Simulation summary

Formula	Space group	System	Method	Remark	Calculated electronic band gap [eV]	experimental value
hexagonal B7N8Sc	P-6m2, no. 187	on the lattice of AlB7N8	vdW-DF2	-	0.00	-
hexagonal Ge3Hf3N8	P-6, no. 174	-	PBE	-	1.50	-
tetragonal PbSZr	P4/nmm, no. 129	at 1 GPa	LDA	-	0.00	-
monoclinic AsNb2O10Ta	Pm, no. 6	-	HSE06	-	1.77	-
SiO2	I-42d	at 8 GPa	HSE06@PBE	-	8.29	SiO2 (hexagonal, P3121) at ambient pressure: band gap = 8.9 eV (direct)
monoclinic B3Ga2N3P2	Cm, no. 8	at 5 GPa	HSE06@PBE	-	1.91	-
Mg4AlNbO8	I-4	+1.12% shear strain between [001] and [100]	HSE06@PBE	-	5.16	-
HfTi3Si4	Pmn21	Pmn21 order with 40% unlike pairs	PBEsol	-	0.00	-
Hf2GeSiO8	I-4m2	-	PBE	-	4.71	-
monoclinic BST50	Cm, no. 8	-1% biaxial strain in the (001) plane	HSE06	-	3.38	Ba0.5Sr0.5TiO3 (alloy, Pm-3m): optical gap = 3.2 eV (film, spin-coated at 8000 rpm on Si, annealed at 850 C, Tauc plot from reflectance)
rhombohedral HfO3Zn	R3c, no. 161	-	PBEsol	-	3.54	-
PbSnSSe	P2/m	-	HSE03	-	0.00	-
monoclinic rhodium silicide	P2_1/c, no. 14	-0.5% biaxial strain in the (100) plane	vdW-DF-cx	-	0.00	-
rhombohedral BrCl2ISr2	R3m, no. 160	+3.6% biaxial strain in the (0001) plane	HSE06@PBE	-	5.38	-
wurtzite SiGe	P63mc	-	PBE	-	0.37	Si0.5Ge0.5 (alloy, amorphous): optical gap = 1.43 eV (film, hydrogenated a-Si,Ge:H, about 50 at.% Ge, magnetron sputtered, Tauc plot)
monoclinic sodium hydroxide	P2_1/m, no. 11	+1% biaxial strain in the (001) plane	r2SCAN	-	3.67	-
monoclinic O8Ti3Zr	P2/m, no. 10	-	HSE06	-	3.52	-
orthorhombic NbSe8W3	Pmm2, no. 25	-3% uniaxial strain along [100]	r2SCAN+D3(BJ)	-	0.00	-
Na3LiZn2S4	Imm2	-	r2SCAN	-	2.06	-
Zr3Pt	P63/mmc	-	LDA	-	0.00	-
Cs2PdI2F4	C2/m	-1% uniaxial strain along [010]	PBE	doubtful: the cell may not be fully relaxed	0.63	-
LaPbAlZrO6	F-43m	on the lattice of LaPbAlTiO6	PBE	-	3.15	-
Cr2Te3	R-3	+1% biaxial strain in the (11-20) plane, other dimensions held	PBEsol	-	0.00	-
monoclinic Al3As6Ga2In	Cm, no. 8	-	HSE06@PBE	-	1.38	-
tetragonal Al2CoNi	P4/mmm, no. 123	on the lattice of RuCoAl2	SCAN	-	0.00	-
rhombohedral InN2Sc	R-3m, no. 166	+2% biaxial strain in the (0001) plane	GW (G0W0 from PBE)	-	2.38	-
ScAlN2	P4/mmm	+2% biaxial strain in the (110) plane, other dimensions held	PBE	-	0.77	-
RhCu2Al6	C2/m	at 15 GPa	PBEsol	-	0.00	-
tetragonal WSi2	I4/mmm	-1% biaxial strain in the (001) plane	PBE	-	0.00	WSi2 (hexagonal, P6222): band gap = 0.4 eV (film, thermal gap from intrinsic region above 800 K, metastable phase, sheet resistivity vs temperature)
Ru4GeSi3	R3	+3% biaxial strain in the (11-20) plane	HSEsol	doubtful: the step to a band edge, which was taken from another method's bands, may not hold here	0.46	-
SrCaF4	R-3m	-	PBEsol	-	6.59	-
tetragonal MoNW	I-4m2, no. 119	-	rSCAN	-	0.00	-